Compound	Symmetry	Method	Remark	MgPbSSe–MgPbTeSe mixing energy (C2/m endmembers as reference) [meV per atom]
Mg4Pb4Te3SSe4	No. 1	LAK	doubtful: it includes the strain energy of another functional's geometry	3.972